* WPd3 [I4/mmm]: AM05 volume 14.4 Å3/atom
* SrCsH2F [P4/mmm]: HSE06 calculated band gap Eg 3.79 eV